Simulation summary

Gd2Mo3O12 (space group C2/c) by r2SCAN+U+rVV10 => wavenumber of the softest optical phonon 47 cm^-1
monoclinic BaMo2O3(PO4)(P2O7) (space group Cc) by r2SCAN+U => wavenumber of the softest optical phonon 59 cm^-1
Gd4Mo4O11 (space group Pbam) by r2SCAN+U => wavenumber of the softest optical phonon 42 cm^-1
tetragonal Ag2MnV2O7 (space group P-421m) by r2SCAN+U => wavenumber of the softest optical phonon -15 cm^-1
orthorhombic MnVSbO6 (space group Pbcn) by r2SCAN+U => wavenumber of the softest optical phonon 52 cm^-1
Na2MgSnS4 (space group C2) by r2SCAN+rVV10 => wavenumber of the softest optical phonon 90 cm^-1, highest optical phonon frequency for q → 0 including the nonanalytic term 429 cm^-1
orthorhombic Gd2GaSbO7 (space group Imma) by DFT-r2SCAN => wavenumber of the softest optical phonon 21 cm^-1
rhombohedral FeSb3(PO4)6 (space group R3) by r2SCAN+U => wavenumber of the softest optical phonon 76 cm^-1
pyrochlore Gd2Hf2O7 by DFT-r2SCAN => wavenumber of the softest optical phonon 35 cm^-1
chalcopyrite LiInSe2 (space group I-42d) by r2SCAN+rVV10 => wavenumber of the softest optical phonon 63 cm^-1, highest optical phonon frequency for q → 0 including the nonanalytic term 369 cm^-1
orthorhombic Li4TiO4 (space group Cmcm) by r2SCAN+rVV10 => wavenumber of the softest optical phonon 110 cm^-1, highest optical phonon frequency for q → 0 including the nonanalytic term 865 cm^-1
orthorhombic BaZnF4 (space group Cmc21) by r2SCAN+rVV10 => wavenumber of the softest optical phonon 58 cm^-1, highest optical phonon frequency for q → 0 including the nonanalytic term 510 cm^-1, total hyperbolic bandwidth 361 cm^-1, lowest polar phonon frequency 58 cm^-1